r2SCAN+U gives Ba7BiCu4Ir4O24 in P-4, tetragonal a crystallographic density Dx of 8.00 g/cc and a decomposition energy (negative if stable) of 25 meV atom⁻¹. HSE06 predicts that Li3Pt(OH)S2 in Immm, orthorhombic has a calculated min. direct gap of 3.01 eV. r²SCAN gives barium tantalum antimonide (Ba2TaSb3) in Pnma, orthorhombic a magnetic moment of 0.0 μB/atom. r2SCAN+U gives nickel manganese oxide (Ni15MnO16) in Immm, orthorhombic a shear modulus μ of 105 GPa and an E-modulus of 269 GPa. HSE06 predicts that Ga4SbAsP2 in Pc has a calculated energy band gap of 1.5 eV. r2SCAN+rVV10 gives RbNaLi6Si8O20 in C2/m, monoclinic a ΔHf of -2.8 eV atom⁻¹. r²SCAN gives platinum aluminum tin germanide (Pt8AlSnGe6) in Pm, monoclinic a calculated energy band gap of 0.0 eV. r²SCAN gives Ba2Sr4Al3Sb3O18 in I4/mmm, tetragonal a crystallographic density Dx of 6.25 g/cc, a decomposition energy (negative if stable) of 15 meV atom⁻¹ and an E_coh per atom of 5.45 eV atom⁻¹. r2SCAN+U predicts that Ba6Cm2Mo3O18 in P-1, triclinic has a ΔHf of -2.9 eV atom⁻¹. r²SCAN gives Pt4Ag3Au5 intermetallic in P-62m, hexagonal a ΔHf of 0.0 eV atom⁻¹. r²SCAN gives the (031) surface of barium copper silicide (BaCuSi) in Immm, orthorhombic a workfunction of 2.9 eV. r²SCAN gives cobalt nickel silicide (Co3NiSi4) in P2_1, monoclinic a magnetic moment of 0.0 μB/atom. r2SCAN+rVV10 predicts that cesium lithium aluminum arsenide (CsLi2AlAs2) in Ibam, orthorhombic has a crystallographic density Dx of 3.88 g/cc, a decomposition energy (negative if stable) of -13 meV atom⁻¹ and an E_coh per atom of 3.11 eV atom⁻¹. r2SCAN+rVV10 predicts that MoZnGa2Al12Sb16 in I-42m, tetragonal (remark: the magnetic order is undecided) has a maximum atomic magnetic moment μ_max of 1.61 μB, a μ_0M_s of 0.03 T and an energetic preference for ferromagnetism over the lowest-lying alternative ordering of -4 meV per magnetic atom. r²SCAN gives the (101) surface of hafnium silicide (Hf5Si4) in P4_12_12, tetragonal a surface energy of 2.0 J m⁻². G₀W₀@r2SCAN predicts that Na2TiN2 in Ibam has a calculated minimum direct band gap (G0W0+SOC) of 3.62 eV and a calculated direct QP gap minus fundamental QP gap (G_0W_0, SOC included) of 0.21 eV. HSE06 predicts that Lu2Bi2In2S9 in P21/m has a calculated energy band gap of 2.6 eV. HSE06 with spin-orbit coupling predicts that sodium copper antimonide (Na2CuSb) in Cmcm, orthorhombic has a calculated energy band gap of 1.0 eV. r²SCAN predicts that Sr6Ga2O8(NH2)F in C2, monoclinic has a calculated min. direct gap of 4.46 eV and a calculated Eg (with SOC) of 4.46 eV. r²SCAN predicts that aluminum oxide (Al5O8) in P6_3mc, hexagonal (remark: the magnetic order is undecided) has a maximum atomic magnetic moment μ_max of 0.28 μB, a μ_0M_s of 0.10 T, an abs((N_↑ − N_↓)/(N_↑ + N_↓)) at EF of 100 % and an energetic preference for ferromagnetism over the lowest-lying alternative ordering of 1 meV per magnetic atom. r²SCAN predicts that Ru3Ga intermetallic in C2, monoclinic has a volume per atom of 14 Å³ per atom. r²SCAN predicts that interstitial He in BaTiN2 in P3121 has a single-atom helium binding energy in the host of -0.51 eV, a ΔV on adding one He atom of 2.6 Å3 and a change in the cell's net magnetic moment due to a single helium interstitial of 0.00 μB. r²SCAN gives NbMo7 intermetallic in P4/mmm, tetragonal a crystallographic density Dx of 9.98 g/cc, a decomposition energy (negative if stable) of -1 meV atom⁻¹, an E_coh per atom of 5.76 eV atom⁻¹ and a DOS at the Fermi level of 0.44 per eV per atom. HSE06 gives RhAsSe in R-3 a calculated min. direct gap of 0.99 eV and a calculated Eg (with SOC) of 0.64 eV.